Calculated properties

According to DFT-LDA, a silver-for-palladium substitution in PdCuZn2 intermetallic (space group P4/mmm) (1 in 8) has a density of states within about 0.4 eV of the Fermi level of 0.316 states/eV per atom.

At the r2SCAN meta-GGA level, a neutral Ba vacancy (16-fold site) in Ba3Au2In7 (space group C2/m) (36-atom cell) shows a density of states within about 0.4 eV of the Fermi level of 0.455 states/eV per atom.

According to DFT (PBEsol), a neutral Au vacancy (7-fold site) in SrAu3In3 (space group Pmmn) (28-atom cell) (remark: doubtful) has a density of states within about 0.4 eV of the Fermi level of 0.407 states/eV per atom.

According to r2SCAN meta-GGA, a neutral silicon-on-titanium antisite defect in HfTiMoSi6 (hafnium titanium molybdenum silicide) (space group P2) (36-atom cell) has a density of states within about 0.4 eV of the Fermi level of 0.298 states/eV per atom.

At the HSE06 hybrid DFT level, a neutral vacant tin site (site 3 of 3) in Ba2AgZn3Sn4 intermetallic (space group P-4m2) (30-atom cell) shows a density of states within about 0.4 eV of the Fermi level of 0.327 states/eV per atom.

At the r2SCAN meta-GGA level, a neutral germanium-on-gold antisite defect (next to 11 Au and 1 Ge) in Au8Ge (gold germanide) (space group I4/mmm) (27-atom cell) shows a density of states within about 0.4 eV of the Fermi level of 0.319 states/eV per atom.

According to DFT (PBEsol), Zn25Cd2 intermetallic (space group C2/m) (close pair) has a density of states within about 0.4 eV of the Fermi level of 0.210 states/eV per atom and an interaction energy of the pair (negative for attraction) of 0.021 eV.

According to SG4, a carbon-for-nitrogen substitution (next to 3 Hf and 3 Zr) in HfZr2NbN4 (hafnium zirconium niobium nitride) (space group R-3m) (25% C) has a density of states within about 0.4 eV of the Fermi level of 0.300 states/eV per atom.

At the DFT (PBEsol) level, Y6NiIn2 intermetallic (space group P-62m) shows a density of states within about 0.4 eV of the Fermi level of 1.310 states/eV per atom.

According to DFT (PBEsol), La6Pd12PtZn4 intermetallic (space group Im-3m) (far pair) has a density of states within about 0.4 eV of the Fermi level of 0.381 states/eV per atom and an interaction energy of the pair (negative for attraction) of -0.008 eV.

At the SCAN level, a bismuth-for-antimony substitution in Sr2Au2Sb (strontium gold antimonide) (space group Immm) (25% Bi) shows a density of states within about 0.4 eV of the Fermi level of 0.404 states/eV per atom.

At the r2SCAN meta-GGA level, a neutral vacant platinum site in FePtCu intermetallic (space group Imm2) (27-atom cell) shows a density of states within about 0.4 eV of the Fermi level of 0.496 states/eV per atom, a spin polarisation near the Fermi level of -43.36 %, a net spin moment of the cell of 31.34 μB and a largest spin moment on one atom of 3.299 μB.

At the DFT-LDA level, a platinum-for-tantalum substitution (site 1 of 2) in 6R-TaS2 (space group R3m) (1 in 8) shows a density of states within about 0.4 eV of the Fermi level of 0.529 states/eV per atom.

According to r2SCAN meta-GGA, ScCuGa2 intermetallic (space group Cmcm) has a density of states within about 0.4 eV of the Fermi level of 0.371 states/eV per atom.

At the SG4 level, a zinc-for-gold substitution (site 6 of 7) in Au13Cu2 intermetallic (space group P-1) (1 in 26) shows a density of states within about 0.4 eV of the Fermi level of 0.295 states/eV per atom.

According to r2SCAN-L, a tellurium-for-phosphorus substitution in Cu5AlP (copper aluminum phosphide) (space group P4/mmm) (1 in 4) has a density of states within about 0.4 eV of the Fermi level of 0.323 states/eV per atom.

According to HSE06 hybrid DFT, neutral boron in an interstitial position in WPt6Ni intermetallic (space group P4/mmm) (32-atom cell) has a density of states within about 0.4 eV of the Fermi level of 0.369 states/eV per atom, a spin polarisation near the Fermi level of -10.65 %, a net spin moment of the cell of 4.141 μB and a largest spin moment on one atom of 0.992 μB.

At the DFT (PBEsol) level, a chromium-for-titanium substitution (3-fold site) in Ti3C2Si MAX phase (1 in 24) shows a density of states within about 0.4 eV of the Fermi level of 0.348 states/eV per atom.

According to r2SCAN+SOC, a sulfur-for-oxygen substitution (4-fold site) in BaO2F (space group R3m) (1 in 16) has a density of states within about 0.4 eV of the Fermi level of 0.638 states/eV per atom.

At the r2SCAN meta-GGA level, a silicon-for-gallium substitution in UPtGa intermetallic (space group P-62m) (16.7% Si) shows a density of states within about 0.4 eV of the Fermi level of 0.973 states/eV per atom, a spin polarisation near the Fermi level of 60.35 %, a net spin moment of the cell of 14.99 μB and a largest spin moment on one atom of 2.232 μB.

According to optB88-vdW, a neutral Zr vacancy in Zr2Ru3In (space group P4/mmm) (24-atom cell) has a density of states within about 0.4 eV of the Fermi level of 0.705 states/eV per atom.

At the r2SCAN meta-GGA level, CaLaCo4P4 (calcium lanthanum cobalt phosphide) (space group P4/mmm) shows a density of states within about 0.4 eV of the Fermi level of 0.517 states/eV per atom, a spin polarisation near the Fermi level of 15.49 % and a largest spin moment on one atom of 0.755 μB.

According to r2SCAN meta-GGA, a neutral vacant scandium site (14-fold site) in Sc3RuAg2 intermetallic (space group P4/mmm) (24-atom cell) has a density of states within about 0.4 eV of the Fermi level of 0.575 states/eV per atom.

At the BEEF-vdW level, Zn substituting for Al (5-fold site) in Y3Ag3Al8 (space group C2/m) (1 in 16) shows a density of states within about 0.4 eV of the Fermi level of 0.329 states/eV per atom.

At the v2-sregTM level, YTaGe (space group I4/mmm) shows a density of states within about 0.4 eV of the Fermi level of 0.861 states/eV per atom.

According to r2SCAN+SOC, Nb2Mo4IrAl intermetallic (space group Pm) has a density of states within about 0.4 eV of the Fermi level of 0.924 states/eV per atom.

According to revTPSS, a neutral native arsenic interstitial in Fr3As (francium arsenide) (space group P6_3/mmc) (24-atom cell) has a density of states within about 0.4 eV of the Fermi level of 1.122 states/eV per atom.

According to r2SCAN+rVV10, La2VPt3Si4 (lanthanum vanadium platinum silicide) (space group P-4m2) has a density of states within about 0.4 eV of the Fermi level of 0.468 states/eV per atom, a spin polarisation near the Fermi level of 7.08 % and a largest spin moment on one atom of 2.063 μB.

At the HSE06 hybrid DFT level, Al substituting for Si (site 1 of 4) in Si2CGe (space group Pmc21) (1 in 16) shows a density of states within about 0.4 eV of the Fermi level of 0.076 states/eV per atom.

At the HSE06 hybrid DFT level, a neutral Ca vacancy (next to 6 Au, 4 Ca and 6 Si) in Ca4Au5Si3 (space group Cm) (36-atom cell) shows a density of states within about 0.4 eV of the Fermi level of 0.273 states/eV per atom.

According to DFT (PBEsol), a neutral palladium-on-gallium antisite defect (4-fold site) in BaPtPd2Ga4 intermetallic (space group R-3m) (32-atom cell) has a density of states within about 0.4 eV of the Fermi level of 0.386 states/eV per atom.

At the r2SCAN+SOC level, SrRh2B2N (space group I4/mmm) shows a density of states within about 0.4 eV of the Fermi level of 0.257 states/eV per atom.